According to MACE-MPA-0 (machine-learned potential), B1 InN (uniaxially strained by +0.75% along [001]) has a strain energy per atom of 0.445 meV per atom and a tension-positive uniaxial stress of 1.446 GPa.

At the SCAN level, rhombohedral Cs2CdTe2O6 in R-3m shows a theoretical minimum direct band gap of 4.005 eV.

At the MACE-MPA-0 (machine-learned potential) level, NdAuPb in P63mc shows an elastic stiffness coefficient c44 of 41.08 GPa, a Poisson's ratio (Hill) of 0.281, a longitudinal wave velocity of the polycrystalline aggregate of 3.118 km/s, a transverse elastic wave velocity in the polycrystal of 1.722 km/s and a Debye temperature from elastic constants of 191.6 K.

According to DFT (r2SCAN), tetragonal ordered Si0.75Sn0.25 in P-4m2 has a theoretical E_gap of 0.4 eV.